Simulation summary

Calculations on magnesium- and niobium-codoped wurtzite GaN, with 25% and 12.5% of cation sites occupied, respectively (cell relaxed to zero stress, single Ga30Mg12Nb6N48 SQS, all units switched together via the layered hexagonal phase) with HSE06 on r2SCAN+rVV10 geometries (remark: not checked against measurements) yield a transition-state energy for polarization switching, relative to the initial polar state of 215.5 meV per formula unit.
With HSE06 on r2SCAN+rVV10 geometries, we obtain for polar ZrO2 (Pca2_1, No. 29) with 12.5% overall cation-site Y occupancy built up by successively filling adjacent cation layers parallel to the bc plane and 3.12% of the O positions left empty to compensate (free of stress, Zr28Y4O62 per cell, easiest unconstrained route found for 180° polarization switching in 32 formula units) (remark: not checked against measurements; the polar phase is strongly distorted) a transition-state energy for polarization switching, relative to the initial polar state of 7.9 meV per formula unit.